We ran rev-vdW-DF2 on Al(C2H5)3Br(ads) → Al(C2H5)3(ads) + Br(ads) on Al-terminated D023-ZrAl3(110) (remark: this method puts whole depositions too far uphill) and found that its reaction energy (each species adsorbed separately) is -0.59 eV.
When the etch reaction ZnF2(s) + 2 N2H4(g) → ZnF2(N2H4)2(g) of solid ZnF2 [P42/mnm] is calculated with r²SCAN+rVV10, the overall reaction energy per atom removed is 0.60 eV.
We ran ωB97M-V/SMD//B3LYP-D4 with no outer waters on the aqueous conversion of [Co(C2O4)(OH)(H2O)3] (octahedral, singlet, ligand bound by 2 carboxyl O) to [Co(C2O4)(OH)(H2O)3] (octahedral, quintet, ligand bound by 2 carboxyl O) (ligand, in any protonation state: oxalate) (remark: not checked against measurements) and found that its standard Gibbs energy change at 25 °C is 30.5 kJ/mol.
When CdTe (space group F-43m) doped with 9.0×10²⁰ cm⁻³ Br occupying 6.25% of the Te sublattice (periodic neutral dopants, pristine r2SCAN+rVV10 cell) is calculated with r2SCAN meta-GGA (remark: the same calculation in HSE06 missed its lab check), the change from spin-orbit coupling in the optical effective mass (undoped host with as many electrons in rigid bands) is 1 %.
We ran r²SCAN+rVV10 on the band of the rock of CH3 bonded to Si (the lower in wavenumber of 2 such; 3 modes per cell) at the reacting site after the step SiMe3* → SiMe2* + Me* (earlier: SiMe3(NMe2) dissociates at its bond to NMe2) on pristine Al(111) (simulation cell of 1.1 nm²) (remark: not checked against measurements; the product may have lower forms) and found that its infrared intensity (per cell, field normal to the surface) is 4.8 km/mol.
When the recoil ejection of H from the surface of OH/NH-terminated β-Si3N4(0001) (6.0 and 6.0 nm⁻², respectively) (PKA: H with 1 H–N bond to the surface, depth from topmost atom: 0.69 Å, direction: outward normal, cell: 1.50 nm², temperature: 0 K) is calculated with r²SCAN molecular dynamics (remark: not checked against measurements; from the kinematics of one elastic head-on hit from behind, so not a sputtering threshold), the minimum He ion energy to give the threshold recoil is 8.19 eV, the minimum Ne ion energy to give the threshold recoil is 29.0 eV, the minimum Ar ion energy to give the threshold recoil is 54.8 eV, the minimum Kr ion energy to give the threshold recoil is 112 eV, the minimum Xe ion energy to give the threshold recoil is 174 eV and the minimum electron energy to give the threshold recoil is 2.41 keV.
We ran r²SCAN ΔSCF on C replacing N complexed with C replacing N in sinoite (disilicon dinitride oxide) (charge +2, atom: C with 1 C at 1.42 Å and 2 Si at 1.75 to 1.86 Å, part of the defect) (remark: such values missed their lab check; less sure, as charge may have moved towards the hole) and found that its core-level C 1s binding-energy shift (relative to C on N's site at charge -1) is 5.35 eV and its final-state (screening) part of the C 1s shift (relative to C on N's site at charge -1) is -0.75 eV.
We ran r²SCAN+rVV10 on rev-vdW-DF2 geometries on an ordered monolayer of the thiol C12H10S (R-SH → RS* + H*, R = biphenyl-4-yl, H* on a surface anion) on uncovered (10-10) surface of hexagonal wurtzite-type ZnO (remark: this kind of calculation missed its lab check) and found that its packing density with the lowest energy per molecule (out of 2.39, 2.98 and 3.98) is 2.39 molecules/nm².
We ran r²SCAN+rVV10 on Mn₁ on 3% biaxially strained (tensile) graphene and found that its distance to the nearest C atom (at its lowest site) is 2.51 Å, its height above the clean surface's outermost atom (at its lowest site) is 2.02 Å, its Bader charge (at its lowest site) is 0.67 e and its magnitude of its Hirshfeld spin moment (at its lowest site) is 5.53 μB.
When the reaction ZrCp(NMe2)3 → Zr(C5H5)(NMe2)2* + NMe2* (dissociative adsorption) on bare p(2×2) reconstruction of Ge(100), dimers buckled (surface supercell of 1.28 nm²) is calculated with HSE06-D3(BJ)//r²SCAN+rVV10 (remark: not checked against measurements), the reaction energy (from the separated reactants to the product) is -2.33 eV and the reaction energy (from the separated reactants to the product, at the best site found) is -3.09 eV.
We ran harmonic transition-state theory on r²SCAN+rVV10//rev-vdW-DF2 on splitting of chemisorbed CH3CH2CH2 into adsorbed CH3CH2CH and a hydrogen adatom on Si-terminated Mo5Si3(110) (remark: the same calculation in rev-vdW-DF2 missed its lab check on barriers; the barrier may be too low, as DFT didn't follow the whole path) and found that its log10 of the forward rate constant in s⁻¹ (200 °C) is 5.2, its log10 of the forward rate constant in s⁻¹ (300 °C) is 6.6, its log10 of the forward rate constant in s⁻¹ (400 °C) is 7.6 and its log10 of the backward rate constant in s⁻¹ (300 °C, per site at unit coverages) is 4.8.
When CH2OH adsorbed on Mo(110) precovered with 12.5 CO per nm² (1.12 nm² cell) is calculated with r²SCAN+rVV10//rev-vdW-DF2 (remark: the same calculation in rev-vdW-DF2 missed its lab check on clean surfaces), the formation energy (against CH4(g), H2O(g) and H2(g)) is 1.21 eV and the change in adsorption energy from the clean surface (positive if weaker) is 0.75 eV.